Calculated properties

LaHg2(11-22) surface (space group P63/mmc) / DFT (r2SCAN) / surface energy σ: 0.74 J m⁻²
NbVTe3 (space group P3m1) / r2SCAN+rVV10 / density: 6.96 g/cm3 / crystal binding energy relative to isolated atoms: 4.34 eV per atom / density of states at the Fermi level: 0.263 per eV per atom
V2Mn (space group I4/mmm) / DFT (r2SCAN) / density: 7.02 g/cm3 / decomposition energy ΔE_d (compound minus competing phases): 13 meV atom⁻¹ / crystal binding energy relative to isolated atoms: 4.33 eV per atom / density of states at the Fermi level: 0.49 per eV per atom
FeBSe3 (space group C2/m) / DFT (r2SCAN) / highest magnetic moment on any atom: 1.98 Bohr magnetons / spontaneous magnetization: 0.00 T / energetic preference for ferromagnetism over the lowest-lying alternative ordering: -2 meV per magnetic atom
Pd15P2 (space group R-3) / DFT (r2SCAN) / ΔH_f: -0.27 eV per atom
Sn2O3 (space group P21/c) / r2SCAN+rVV10 / density: 6.37 g/cm3 / crystal binding energy relative to isolated atoms: 4.84 eV per atom
NaCoTaO4 (space group C2/m) / r2SCAN+U / density: 6.51 g/cm3 / decomposition energy ΔE_d (compound minus competing phases): 185 meV atom⁻¹
CrRu6Ga4Al (space group Immm), (010) surface / DFT (r2SCAN) / surface energy σ: 1.90 J m⁻²
gallium monoxide (space group Pbca) / hybrid DFT (HSE06) / HSE06 bulk modulus: 87 GPa / G_HSE06: 50 GPa / Young's modulus E from the HSE06 hybrid functional: 125 GPa
Fe11O16 (space group Pm) / r2SCAN+U / density: 4.83 g/cm3 / decomposition energy ΔE_d (compound minus competing phases): 77 meV atom⁻¹
Fe2GaMoO6 (space group R3) / r2SCAN+U / density: 5.89 g/cm3
Cr2TcO6 (space group P42/mnm) / r2SCAN+U / atomic volume: 10.1 Å³ per atom
SrMnGa2O6 (space group C2/c) / r2SCAN+U / density: 4.87 g/cm3 / decomposition energy ΔE_d (compound minus competing phases): 22 meV atom⁻¹
Pr2RhPt3 (space group R-3m) / DFT (r2SCAN) / ΔH_f: -1.02 eV per atom
K2NiN2H2 (space group C2/m), start: HSE06 / spin-polarised G0W0@HSE06 (with r2SCAN+U's spin-orbit coupling added) / fundamental gap from one-shot GW on top of HSE06 including spin–orbit effects: 3.95 eV / exchange splitting of the conduction band minimum from G0W0 on top of HSE06 including spin-orbit coupling: 0.00 eV / E(lowest empty d) − E_CBM (G₀W₀/HSE06 + SOC): 0.00 eV
TiTa2W2B4C3 (space group P-6m2) / DFT-PBEsol / bulk modulus: 335 GPa
CsNa2YBi2 (space group Pbcm) / DFT (r2SCAN) / atomic volume: 38.9 Å³ per atom
LiBe2H3(BH4)2 (space group I-4) / DFT (r2SCAN) / ΔH_f: -0.17 eV per atom
ordered Sc0.4Ga0.6N (space group P2/m) / DFT (r2SCAN) / atomic volume: 11.5 Å³ per atom
B2SeS2 (space group Cc) / r2SCAN+rVV10 / atomic volume: 14.9 Å³ per atom
BaNi2SiO6 (space group P-1) / r2SCAN+U / calculated minimum direct band gap: 0.55 eV
PdSb2O6 (space group P-31m) / DFT (r2SCAN) / atomic volume: 12.3 Å³ per atom
CuSiO (space group P-1) / DFT (r2SCAN) / magnetic moment per atom: 0.00 μ_B/atom
Ni3MnFe2O8(121) surface (space group Imma) / DFT (r2SCAN) / surface energy σ: 1.65 J m⁻²
FeMoO3 (space group C2/m), element: Mo / PBEsol+U+V / mean Hubbard parameter U from linear-response calculations: 4.70 eV / mean linear-response V (metal–ligand): 1.06 eV / fraction of d character at the top of the valence band in PBEsol+U+V: 63 %
GeTeS4 (space group P63/mmc) / r2SCAN+rVV10 / density: 4.16 g/cm3 / decomposition energy ΔE_d (compound minus competing phases): 257 meV atom⁻¹ / crystal binding energy relative to isolated atoms: 3.09 eV per atom / density of states at the Fermi level: 0.14 per eV per atom
BaTcO3 (space group Pm-3m), j: 0.42, double counting: following, bands: r2scan, kelvin: 600 / r2SCAN+DMFT at 600 K with J = 0.42 eV, paramagnetic / DMFT spectral gap in the paramagnetic state: 0.0 eV / largest single-axis instantaneous local moment from dynamical mean-field theory: 2.16 Bohr magnetons
Zr2ZnN (space group Cmcm) / DFT (r2SCAN) / ΔH_f: -1.15 eV per atom
Ba3NiO5 (space group I4/mcm) / DFT (r2SCAN) / shear elastic modulus: 35 GPa / Young modulus: 92 GPa
GdBrCl (space group Pm) / r2SCAN+rVV10 fit to orders, Monte Carlo / magnetic ordering temperature from energy mapping: 140 K
GaSe (space group P21/c) / vdW-DF-cx / calculated VBM–CBM gap: 1.37 eV [experiment: GaSe (phase not stated): band gap 2.0 eV (approximate value)]
ZrRh4In3 (space group I4/mmm) / DFT (r2SCAN) / shear elastic modulus: 71 GPa / Young modulus: 187 GPa